First-principles data

Calculations on Cl2I2RbSTa (space group C2) with LDA yield a V/N of 30.5 Å^3/atom.
Calculations on La2LiO6Ru (space group P21/c) with BLYP (remark: not the ground state) yield a net magnetic moment μ of 0.30 μB per atom.
Calculations on In2SnS (space group I-42d) (+2.25% uniaxial strain along [110]) with r²SCAN (remark: without LO-TO splitting) yield a highest-frequency Γ mode without LO–TO splitting of 223 cm⁻¹.
Calculations on Cl6Cs2LiSc (space group P-3m1) with PET-OMat-S (machine-learned potential) yield a G_VRH of 5.14 GPa, a Young's modulus (Voigt–Reuss–Hill average) of 13.50 GPa, an elastic tensor component C11 of 23.02 GPa, an elastic tensor component C12 of 7.49 GPa, an elastic tensor component C13 of 3.09 GPa and an elastic tensor component C33 of 35.84 GPa.
Calculations on C3Ca2 (space group C2/m) with HSE yield a computed band gap Eg of 1.78 eV.
Calculations on Al4N5Sc (space group I-4m2) with PET-MAD-S 1.6+D3(BJ) (machine-learned potential) yield a heat of formation of -1.68 eV atom⁻¹.
With mTASK, we obtain for Ba3P2O8 (space group R-3m) (+6.75% shear strain between [1-100] and [11-20]) a computed lowest direct band-gap energy E_dir of 7.563 eV.
With LDA, we obtain for InSSiTe2 (space group C2) a computed lowest direct band-gap energy E_dir of 0.780 eV.
With r²SCAN, we obtain for BaCaFeO5Sr (space group Imm2) a V/N of 14.1 Å^3/atom.
With HSE, we obtain for CN2O2Y2 (space group P-3m1) a computed band gap Eg of 5.13 eV.
Calculations on Cd3HgTe6Zn2 (space group Cm) (+1% equibiaxial strain in (100)) with Stillinger-Weber (force field) yield a V/N of 32.2 Å^3/atom.
With TM, we obtain for Y2ScAlS6 (space group R3) a V/N of 21.5 Å^3/atom.